Simulation summary

1. γ2-Mn5Al8 [R3m], In substituting for Al (next to 8 Al and 3 Mn), 1 in 16: DFT-HSE06 density of states within about 0.4 eV of the Fermi level 0.399 states/eV per atom, spin polarisation near the Fermi level -23.90 %, net spin moment of the cell 36.75 μB, largest spin moment on one atom 3.996 μB
2. SrFe₂NAs [Cmcm], P_As, substituted fraction x = 1/6: r2SCAN+rVV10 density of states within about 0.4 eV of the Fermi level 0.551 states/eV per atom, spin polarisation near the Fermi level -13.56 %, net spin moment of the cell 37.31 μB, largest spin moment on one atom 2.832 μB